Computed values

Ca₂Ir₃Mn [R3̄m], neutral point defect V_Mn, Mn-rich by r2SCAN => formation energy 1.61 eV
BiCl₅Hg₄S₂ [P2₁] by r²SCAN+rVV10 => mass per unit volume 6.18 g/cm^3, formation energy with respect to competing phases -7 meV/atom, cohesive energy 2.27 eV per atom